Simulation summary

the reaction N2* → 2 N* on Ir(100) / harmonic transition-state theory on r2SCAN+rVV10//rev-vdW-DF2 (remark: the same calculation in rev-vdW-DF2 missed its lab check on barriers) / log10 k_fwd (s⁻¹) at 200 °C: -0.8 / log10 k_fwd (s⁻¹) at 300 °C: 1.3 / log10 k_fwd (s⁻¹) at 400 °C: 2.8 / log10 of the site-normalized backward rate constant in s⁻¹ at unit coverages, 300 °C: 3.6 / log10 of the fraction of gas-phase collisions with the surface that lead to reaction at 300 °C: -7.2